Calculated properties

Crystal & Symmetry & System & experiment & Functional & Remark & Result \\
\hline
potassium sodium scandium fluoride K₂NaScF₆ & P4/mmm, #123 & (110) biaxial strain, ε∥ = +1.6%, ε⊥ = 0 & - & PBE & - & theoretical energy band gap 4.90 eV \\
cadmium oxide & - & two-dimensional crystal, biaxially strained in plane by -2.4% & - & PBE+SOC & doubtful: so small a gap may close between the k-points & theoretical energy band gap 0.02 eV \\
Ga₂AsCl & Pmn2₁, #31 & -2% (001) biaxial strain & - & PBEsol & without LO-TO splitting & highest phonon wavenumber at q = 0 (without LO–TO splitting) 294 cm-1 \\
Hg₃Zn₂S₃Se₂ & R3m, #160 & - & - & Stillinger-Weber (force field) & - & stiffness matrix element C44 24.77 GPa; polycrystalline Poisson's ratio ν (Hill average) 0.327; polycrystalline longitudinal sound velocity 3.984 km/s; polycrystalline transverse sound velocity 2.019 km/s; Debye temperature derived from elastic moduli 232.9 K \\
TiSn₂SSe₅ & P3m1, #156 & - & - & r²SCAN+D3(BJ) & doubtful: the gap is so narrow that the bands may be inverted & CBM effective mass 0.72 m_0 \\
Al2S3 & P-3m1 & - & - & PBE+D3(BJ) & - & cell volume per atom 18.1 Å3/atom \\
MnFe intermetallic & P4/mmm, #123 & uniaxially strained by +2.4% along [001], zero transverse strain & - & MEAM (force field) & - & elastic strain energy 3.932 meV atom⁻¹; uniaxial stress (tension positive) 4.267 GPa \\
Au₄NBr & P-43m, #215 & - & - & PBEsol & without LO-TO splitting & highest phonon wavenumber at q = 0 (without LO–TO splitting) 658 cm-1 \\
211 MAX phase vanadium aluminum carbide & - & - & - & PBEsol & - & electronic density of states near the Fermi level (within about 0.2 eV) 0.547 states/eV per atom \\
lead zirconate & Amm2, #38 & -2.4% (001) biaxial strain & - & PBE & - & theoretical energy band gap 2.74 eV \\
InSbTe₃ & - & two-dimensional crystal, biaxially strained in plane by +1.6% & - & PBE & doubtful & electron affinity χ 4.93 eV \\
SnGeS2Se2 & - & sheet, +1% uniaxial strain along a shortest lattice vector & - & r²SCAN & - & electron affinity χ 5.67 eV \\
potassium lanthanum tin oxide KLaSn₂O₆ & P4/mmm, #123 & - & - & PBEsol & - & theoretical energy band gap 1.46 eV \\
PbSb₂Te₄ & R-3m, #166 & - & - & rev-vdW-DF2 & - & cell volume per atom 33.2 Å3/atom \\
BiCl3 & - & sheet & - & HSE06 & - & theoretical energy band gap 4.24 eV \\
dinickel silicide & I4/mmm, #139 & with the lattice vectors of Pt₂Si & - & r²SCAN & - & total magnetic moment per atom 0.00 μ_B/atom \\
Pb2ScNbO6 & P4/mmm & - & - & PBEsol & - & cell volume per atom 13.2 Å3/atom \\
zinc-blende cadmium sulfide & F-43m, #216 & at 8 GPa & CdS (zincblende, F-43m) at ambient pressure: band gap 2.4 eV (300 K, direct) & PBEsol & - & theoretical energy band gap 1.16 eV \\
HfTiNbN3 & P3m1 & - & - & LDA & - & cell volume per atom 10.2 Å3/atom \\
rutile HfO2 & P42/mnm & - & HfO2 (phase not stated): electronic permittivity 4 (refractive index squared), refractive index 1.95 (infrared) & PBEsol & - & average high-frequency dielectric constant 4.612; orientationally averaged refractive index in the long-wavelength limit 2.147; birefringence n∥ − n⊥ relative to the optic axis 0.125 \\
ordered Ge₀.₅Si₂.₅N₄ & I-4, #82 & +0.8% (001) biaxial strain & - & SevenNet-l3i5 (machine-learned potential) & - & cell volume per atom 10.1 Å3/atom \\
Na2AuCuO4 & Amm2 & - & - & mBJ & - & CBM effective mass 1.74 m_0 \\
ScGaO3 & R3c & - & - & PBEsol & - & theoretical Eg^dir 3.961 eV \\
CdZnS2 & R3m & - & - & PET-MAD-S 1.6+D3(BJ) (machine-learned potential) & - & lowest zone-center optical phonon frequency (negative if imaginary) 30.73 cm-1 \\